Simulation summary

[rev-vdW-DF2//r2SCAN+rVV10] amorphous SiO2 film surface with an areal OH density of 4.1/nm², dicarbonyl(cyclopentadienyl)(ethyl)ruthenium adsorbed, A = 1.45 nm² per cell (remark: not checked against measurements; one patch of a glass that a learned potential made; the slab has a lower form): non-dissociative adsorption energy (negative if bound) = -0.96 eV